{"compound": "Ge4SiC", "space_group": "P3m1", "system": "Al substituting for Ge (site 4 of 4), 1 in 16", "method": "DFT (LDA)", "electronic density of states near the Fermi level (within about 0.4 eV) [states/eV per atom]": 0.155}
{"compound": "Sc4Ir7Si6", "space_group": "Im-3m, No. 229", "system": "titanium incorporated on the scandium sublattice (Ti_{Sc}), sublattice concentration 1/8", "method": "DFT-PBEsol", "electronic density of states near the Fermi level (within about 0.4 eV) [states/eV per atom]": 0.437}
{"compound": "SnMoSe4", "space_group": "P-6m2", "method": "DFT-r2SCAN", "electronic density of states near the Fermi level (within about 0.4 eV) [states/eV per atom]": 0.242}
{"compound": "rock-salt hafnium(IV) carbide", "system": "neutral carbon vacancy defect (Vac_{C}), 32-site supercell", "method": "DFT-r2SCAN", "electronic density of states near the Fermi level (within about 0.4 eV) [states/eV per atom]": 0.165}
{"compound": "Hf2VTiSi4", "space_group": "Pm, No. 6", "system": "scandium incorporated on the vanadium sublattice (Sc_{V}), sublattice concentration 1/4", "method": "DFT-r2SCAN", "electronic density of states near the Fermi level (within about 0.4 eV) [states/eV per atom]": 0.388}
{"compound": "VNbO4", "space_group": "Imm2", "system": "F substituting for O (next to 1 Nb and 2 V), 12.5% F", "method": "DFT-PBEsol", "remark": "doubtful: the average over energy may be far from the value at the Fermi level itself, and can even change the other way", "electronic density of states near the Fermi level (within about 0.4 eV) [states/eV per atom]": 0.333, "degree of spin polarisation around E_F [%]": 48.39}
{"compound": "Ti2TaVSi8", "space_group": "C222, No. 21", "method": "DFT-PBEsol", "electronic density of states near the Fermi level (within about 0.4 eV) [states/eV per atom]": 0.313, "E_mix (ref. TiVSi4 and TiTaSi4, both F222) [meV/atom]": 1.497}
{"compound": "NiAgAl3", "space_group": "P3m1, No. 156", "method": "DFT-PBEsol", "electronic density of states near the Fermi level (within about 0.4 eV) [states/eV per atom]": 0.212, "E_mix (ref. Ag2Al3 and Ni2Al3, both P-3m1) [meV/atom]": -13.64}
{"compound": "Pb2RuSnO6", "space_group": "I4/m", "method": "DFT-PBE", "electronic density of states near the Fermi level (within about 0.4 eV) [states/eV per atom]": 0.369, "degree of spin polarisation around E_F [%]": -69.87, "maximum local spin moment [Bohr magnetons]": 1.357}
{"compound": "BaSnGe2", "space_group": "Cmcm, No. 63", "method": "DFT-r2SCAN", "electronic density of states near the Fermi level (within about 0.4 eV) [states/eV per atom]": 0.320}
{"compound": "platinum digermanide (PtGe2)", "space_group": "Pnnm, No. 58", "method": "DFT-PBE", "electronic density of states near the Fermi level (within about 0.4 eV) [states/eV per atom]": 0.358}
{"compound": "Ni2CuAl", "space_group": "Pmm2, No. 25", "method": "DFT-PBEsol", "electronic density of states near the Fermi level (within about 0.4 eV) [states/eV per atom]": 0.624}
{"compound": "Ti3Co3GeSi2", "space_group": "P-62m", "method": "DFT-r2SCAN", "electronic density of states near the Fermi level (within about 0.4 eV) [states/eV per atom]": 0.655}
{"compound": "Si4Ge3Sn", "space_group": "P3m1", "method": "DFT (LDA)", "electronic density of states near the Fermi level (within about 0.4 eV) [states/eV per atom]": 0.105}
{"compound": "ScVSi2S2", "space_group": "P4mm, No. 99", "method": "PW91", "electronic density of states near the Fermi level (within about 0.4 eV) [states/eV per atom]": 0.457}
{"compound": "ScNbSe2Te2", "space_group": "Pmn21, No. 31", "method": "PBE+D3(BJ)", "electronic density of states near the Fermi level (within about 0.4 eV) [states/eV per atom]": 0.420}
{"compound": "Hf3WAl2C2", "space_group": "P3m1, No. 156", "system": "phosphorus incorporated on the carbon sublattice (P_{C}) (next to 3 Hf and 3 W), sublattice concentration 1/8", "method": "DFT-PBE", "electronic density of states near the Fermi level (within about 0.4 eV) [states/eV per atom]": 0.335}
{"compound": "IrCu6Al", "space_group": "P4/mmm, No. 123", "system": "nickel incorporated on the iridium sublattice (Ni_{Ir}), sublattice concentration 1/4", "method": "DFT (LDA)", "electronic density of states near the Fermi level (within about 0.4 eV) [states/eV per atom]": 0.368}
{"compound": "MoW2N3", "space_group": "R32, No. 155", "method": "DFT-PBE", "electronic density of states near the Fermi level (within about 0.4 eV) [states/eV per atom]": 0.559}
{"compound": "Ta2W2GeSi7", "space_group": "Imm2, No. 44", "system": "neutral silicon vacancy defect (Vac_{Si}) (site 2 of 7), 24-site supercell", "method": "DFT-PBE", "electronic density of states near the Fermi level (within about 0.4 eV) [states/eV per atom]": 0.378}
{"compound": "Co3NiSi8", "space_group": "I4/mmm", "method": "DFT (LDA)", "electronic density of states near the Fermi level (within about 0.4 eV) [states/eV per atom]": 0.256}
{"compound": "NbWTe2Se2", "system": "free-standing 2D crystal", "method": "DFT-PBEsol", "remark": "doubtful", "electronic density of states near the Fermi level (within about 0.4 eV) [states/eV per atom]": 0.537}
{"compound": "delta3-molybdenum mononitride", "system": "titanium incorporated on the molybdenum sublattice (Ti_{Mo}) (site 1 of 2), sublattice concentration 1/16", "method": "DFT-r2SCAN", "remark": "doubtful: the cells may differ in a second way, such as a distortion that only some of them made, so their differences needn't come from the stated change", "electronic density of states near the Fermi level (within about 0.4 eV) [states/eV per atom]": 0.379}
{"compound": "IrCoNiAl3", "space_group": "P4mm, No. 99", "system": "germanium incorporated on the aluminum sublattice (Ge_{Al}) (next to 6 Al, 4 Ir and 4 Ni), doped with 16.7% germanium", "method": "DFT-PBEsol", "electronic density of states near the Fermi level (within about 0.4 eV) [states/eV per atom]": 0.422, "degree of spin polarisation around E_F [%]": 1.28, "total spin moment per cell [Bohr magnetons]": 0.988, "maximum local spin moment [Bohr magnetons]": 0.468}
{"compound": "Ti2HfCN2", "space_group": "P3m1, No. 156", "system": "neutral carbon vacancy defect (Vac_{C}), 24-site supercell", "method": "DFT-PBE", "electronic density of states near the Fermi level (within about 0.4 eV) [states/eV per atom]": 0.374}
{"compound": "Pt8GeSi7", "space_group": "Pm, No. 6", "method": "PBE+SOC", "electronic density of states near the Fermi level (within about 0.4 eV) [states/eV per atom]": 0.267}
{"compound": "Ti", "space_group": "Fm-3m", "system": "neutral Ti vacancy, 27-atom cell", "method": "BLYP", "electronic density of states near the Fermi level (within about 0.4 eV) [states/eV per atom]": 1.664}
{"compound": "BaSrTa2O6", "space_group": "P4/mmm", "method": "DFT-PBE", "electronic density of states near the Fermi level (within about 0.4 eV) [states/eV per atom]": 0.242}
{"compound": "Nb2CAl", "space_group": "R-3m, No. 166", "system": "gallium incorporated on the aluminum sublattice (Ga_{Al}), doped with 14.3% gallium", "method": "DFT (LDA)", "electronic density of states near the Fermi level (within about 0.4 eV) [states/eV per atom]": 0.532}
{"compound": "TiMo3N4", "space_group": "P-6m2, No. 187", "method": "DFT-r2SCAN", "electronic density of states near the Fermi level (within about 0.4 eV) [states/eV per atom]": 0.411}
{"compound": "WGeSi", "space_group": "I4mm, No. 107", "system": "neutral tungsten vacancy defect (Vac_{W}), 27-site supercell", "method": "vdW-DF2", "electronic density of states near the Fermi level (within about 0.4 eV) [states/eV per atom]": 0.214}
{"compound": "Co2Pd", "space_group": "P-6m2, No. 187", "system": "gold incorporated on the palladium sublattice (Au_{Pd}), doped with 25% gold", "method": "DFT-PBEsol", "electronic density of states near the Fermi level (within about 0.4 eV) [states/eV per atom]": 1.052, "degree of spin polarisation around E_F [%]": -65.56, "total spin moment per cell [Bohr magnetons]": 14.57, "maximum local spin moment [Bohr magnetons]": 1.895}